Calculated properties

With binary-encounter-Bethe (BEB) theory on Hartree-Fock orbitals with an ωB97M-V threshold, we obtain for gaseous 2-C4F8 (name: (E)-octafluoro-2-butene) (remark: not checked against measurements) an electron-impact total ionization cross section (TICS) at 12 eV of 0.0456 Å², an electron-impact total ionization cross section (TICS) at 15 eV of 0.274 Å², an electron-impact total ionization cross section (TICS) at 20 eV of 0.858 Å², an electron-impact total ionization cross section (TICS) at 30 eV of 4.16 Å², an electron-impact total ionization cross section (TICS) at 50 eV of 8.79 Å² and an electron-impact total ionization cross section (TICS) at 70 eV of 11.0 Å².

Calculations on As on N's site next to a vacancy of N in wurtzite GaN (space group P63mc) (in the lowest form on its migration path) with DFT-HSE06 (remark: a rival form or path lies close; not checked against measurements) yield a minimum eigenvalue of the elastic dipole tensor P(q = +1), electron chemical potential at the VBM (positive for a defect that expands the host) of 15.8 eV, a middle eigenvalue of the elastic dipole tensor, charge state +1, E_F at the valence band maximum (positive for lattice expansion) of 21.7 eV and a largest principal value of the elastic dipole tensor in charge state +1 with the Fermi level at the VBM (positive for lattice expansion) of 22.6 eV.

Calculations on the V_Ti–F complex in TiSi (titanium monosilicide) (space group Pnma) with PBEsol on rescaled r²SCAN geometries (remark: not checked against measurements) yield a log10 of the vacancy-to-host-atom ratio at which half of the fluorine is trapped at 100 °C of -20.3, a log10 of the vacancy-to-host-atom ratio at which half of the fluorine is trapped at 400 °C of -11.6 and a log10 of the vacancy-to-host-atom ratio at which half of the fluorine is trapped at 800 °C of -7.6.

With harmonic transition-state theory on RPBE//rev-vdW-DF2, we obtain for the reaction CH3C(CH2)(CH3)N* → CH3C(CH2)CH3* + N* on Si-terminated TaSi2(10-12) (remark: the surface itself rearranges; the barrier may be far too high, as the path may not begin at the reactant's lowest pose) a log10 k_fwd (s⁻¹) at 200 °C of 7.3, a log10 k_fwd (s⁻¹) at 300 °C of 8.5, a log10 k_fwd (s⁻¹) at 400 °C of 9.3 and a log10 of the site-normalized backward rate constant in s⁻¹ at unit coverages, 300 °C of 9.5.